Calculated properties

According to HISS, YMgAl4 in F-43m has a frequency of the lowest Γ-point optical mode (negative values denote imaginary frequencies) of 151.7 cm-1. At the r²SCAN level, La4Se3O4 in Amm2 shows a heat of formation of -3.13 eV atom⁻¹. According to r²SCAN, K₃O₄F in I4/mmm, #139 has a frequency of the lowest Γ-point optical mode (negative values denote imaginary frequencies) of 44.30 cm-1. According to PET-OMat-S (machine-learned potential), Al₂CuSc in P4/mmm, #123 has a heat of formation of -0.35 eV atom⁻¹. At the HLE17 level, HfZr3S3Se5 in P3m1 shows a calculated minimum direct band gap of 1.117 eV. At the evGW0@r²SCAN level, MgSiS3 in R-3 shows a calculated bandgap of 3.03 eV. According to LDA, rutile SnO2 in P42/mnm (+2% biaxial strain in the (100) plane) has a frequency of the lowest Γ-point optical mode (negative values denote imaginary frequencies) of 63.29 cm-1. At the HSE06 level, Ni2AuGa in P4/mmm (-1.2% biaxial strain in the (001) plane) shows a frequency of the lowest Γ-point optical mode (negative values denote imaginary frequencies) of 90.19 cm-1. According to GAM, HfPd2Al in P63/mmc has a cell volume per atom of 17.3 Å³ per atom. According to HSE06, AgPtBa₆ in Amm2, #38 has a density of electronic states g(E) within roughly 0.2 eV on either side of the Fermi level of 0.861 states/eV per atom. At the PBEsol level, Cu₃Ge in I4/mmm, #139 shows a room-temperature resistivity of 7.3 micro-ohm cm. According to PET-MAD-S 1.6 (machine-learned potential), ordered Sn₀.₅Ge₀.₄Si₀.₁ in Imm2, #44 has a heat of formation of 0.07 eV atom⁻¹. According to MS-B86bl, ordered Sn₀.₁₂₅Si₀.₈₇₅ in P3m1, #156 (+3.6% biaxial strain in the (0001) plane) has an energy relative to the unstrained structure of 33.00 meV/atom and a half-trace of the in-plane stress tensor (compression negative) of 6.402 GPa. At the r²SCAN level, BiAgBaSr in F-43m, #216 (remark: doubtful: the gap is so narrow that the bands may be inverted) shows an electron effective mass of 0.14 m0. According to r²SCAN, CdZn3Se4 in R3m has a calculated density of 5.362 g/cm^3, an average distance from each atom to its closest neighbor of 2.472 Å, a unit-cell parameter a of 4.076 Å, a c lattice constant of 40.31 Å and a mean bond length between the Se site and its 4 nearest neighbours of 2.507 Å. According to r²SCAN, ScSbO₄ in Cmmm, #65 (remark: without LO-TO splitting) has a highest Γ-point phonon frequency of 772 cm-1.